Computed values

Q: What does DFT-r2SCAN give for MgZr2N3Br in P4/mmm (on the lattice of MgZr2N3I)?
A: The bulk modulus B is 77 GPa.